First-principles data

Crystal  Symmetry  Theory  Result
V2CS  R-3m, no. 166  r²SCAN  elastic constant C13 155.8 GPa; elastic constant C33 375.7 GPa; elastic constant C44 118.5 GPa; Poisson's ratio (Hill average) 0.255; longitudinal speed of sound in a polycrystal 8.062 km/s; transverse speed of sound in a polycrystal 4.622 km/s
Mn2Ge  P-62m, no. 189  GGA-PBEsol  elastic constant C13 125.3 GPa; elastic constant C33 165.4 GPa; elastic constant C44 93.14 GPa; largest spin moment on one atom 2.986 μB; Poisson's ratio (Hill average) 0.314; longitudinal speed of sound in a polycrystal 5.497 km/s
EuZnSbF  P4/nmm, no. 129  GGA-PBEsol  elastic constant C13 41.24 GPa; elastic constant C33 59.43 GPa; elastic constant C44 19.02 GPa; largest spin moment on one atom 6.740 μB; Poisson's ratio (Hill average) 0.331; longitudinal speed of sound in a polycrystal 3.325 km/s
Pb2CdSe2Te  P-3m1  GGA-PBEsol  elastic constant C13 44.51 GPa; elastic constant C33 76.61 GPa; elastic constant C44 29.85 GPa; Poisson's ratio (Hill average) 0.326; longitudinal speed of sound in a polycrystal 3.232 km/s; transverse speed of sound in a polycrystal 1.641 km/s
Fe5Ga2Al  I4/mmm, no. 139  GGA-PBEsol  elastic constant C13 164.9 GPa; elastic constant C33 245.2 GPa; elastic constant C44 137.3 GPa; largest spin moment on one atom 2.443 μB; Poisson's ratio (Hill average) 0.323
Fe6CoPd3Ni2  P4mm, no. 99  GGA-PBEsol  elastic constant C13 174.8 GPa; elastic constant C33 283.6 GPa; elastic constant C44 121.2 GPa; largest spin moment on one atom 2.916 μB; Poisson's ratio (Hill average) 0.313
Hf2CrN3  I4/mmm, no. 139  GGA-PBEsol  elastic constant C13 122.2 GPa; elastic constant C33 507.0 GPa; elastic constant C44 115.4 GPa; largest spin moment on one atom 2.294 μB; Poisson's ratio (Hill average) 0.248; longitudinal speed of sound in a polycrystal 6.204 km/s
Cu4ZrS4  I-42m, no. 121  GGA-PBEsol  elastic constant C13 68.14 GPa; elastic constant C33 120.5 GPa; elastic constant C44 34.25 GPa; Poisson's ratio (Hill average) 0.315; longitudinal speed of sound in a polycrystal 5.284 km/s; transverse speed of sound in a polycrystal 2.744 km/s
YMnGe  P4/nmm  GGA-PBEsol  elastic constant C13 65.68 GPa; elastic constant C33 132.0 GPa; elastic constant C44 61.57 GPa; largest spin moment on one atom 2.150 μB; Poisson's ratio (Hill average) 0.253; longitudinal speed of sound in a polycrystal 5.181 km/s
MnB2TiO6  R-3, no. 148  GGA-PBEsol  elastic constant C13 85.89 GPa; elastic constant C33 187.4 GPa; elastic constant C44 56.01 GPa; largest spin moment on one atom 4.224 μB; Poisson's ratio (Hill average) 0.282
BeZn2SeTe2  P3m1, no. 156  GGA-PBEsol  elastic constant C13 32.09 GPa; elastic constant C33 115.3 GPa; elastic constant C44 25.51 GPa; Poisson's ratio (Hill average) 0.281; longitudinal speed of sound in a polycrystal 4.213 km/s; transverse speed of sound in a polycrystal 2.326 km/s
TaWN  P3m1, no. 156  GGA-PBEsol  elastic constant C13 290.5 GPa; elastic constant C33 455.1 GPa; elastic constant C44 114.1 GPa; Poisson's ratio (Hill average) 0.354; longitudinal speed of sound in a polycrystal 5.238 km/s; transverse speed of sound in a polycrystal 2.491 km/s
HfZrO  P3m1, no. 156  GGA-PBEsol  elastic constant C13 124.4 GPa; elastic constant C33 312.9 GPa; elastic constant C44 104.6 GPa; Poisson's ratio (Hill average) 0.270; longitudinal speed of sound in a polycrystal 5.545 km/s; transverse speed of sound in a polycrystal 3.112 km/s
KIrS2  R-3m  GGA-PBEsol  elastic constant C13 43.37 GPa; elastic constant C33 84.53 GPa; elastic constant C44 36.43 GPa; Poisson's ratio (Hill average) 0.261; longitudinal speed of sound in a polycrystal 4.621 km/s; transverse speed of sound in a polycrystal 2.627 km/s
MgAg2Cu  I-4m2, no. 119  GGA-PBEsol  elastic constant C13 89.87 GPa; elastic constant C33 132.9 GPa; elastic constant C44 54.33 GPa; Poisson's ratio (Hill average) 0.351
La5Y3S8  R-3m, no. 166  GGA-PBEsol  elastic constant C13 79.90 GPa; elastic constant C33 125.9 GPa; elastic constant C44 76.23 GPa; Poisson's ratio (Hill average) 0.291